Calculated properties

nitrogen-on-oxygen substitutional defect in amorphous indium-gallium-zinc oxide (In:Ga:Zn molar ratio of 3:2:1), at an O site originally bonded to Ga at 1.88 Å, Zn at 1.98 Å, In at 2.36 Å, In at 2.58 Å
functional: HISS
remark: a learned potential made the glass; not checked against measurements, and a related check on crystals missed; one site in one model
charge-state transition level (1+/1-) under the CBM: 1.40 eV
charge-state transition level (1+/1-) referenced to the VBM: 1.91 eV

fluorine incorporated in place of oxygen in an amorphous In-Ga-O network (In-to-Ga ratio of 1 to 5), at an O site originally bonded to Ga at 1.87 Å, Ga at 1.91 Å, Ga at 1.92 Å
functional: r²SCAN
remark: a learned potential made the glass; not checked against measurements; one site in one model; in a larger cell the conduction band may take its electrons; includes a lasting rearrangement of the glass
charge-state transition level (1+/1-) under the CBM: -0.99 eV

an O vacancy holding one H in amorphous In-Zn oxide (In:Zn = 2:1), mean over sites
functional: r²SCAN
remark: a learned potential made the glass; not checked against measurements; the RPA puts such levels lower in energy; leaves out sites that trap nothing, so probably too deep for the whole film; some of its traps are shallow in r2SCAN, and may ionise in a larger cell
charge-state transition level (1+/1-) under the CBM: -1.27 eV
Ec − E(+1/-1), both charge states taken after any downhill hop: -1.43 eV

fluorine incorporated in place of oxygen in an amorphous Ga-Zn-O network (Ga-to-Zn ratio of 5 to 1), at an O site originally bonded to Ga at 1.79 Å, Ga at 1.88 Å, Ga at 1.91 Å
functional: DD-PBE0
remark: a learned potential made the glass; not checked against measurements; one site in one model
charge-state transition level (1+/1-) under the CBM: 1.18 eV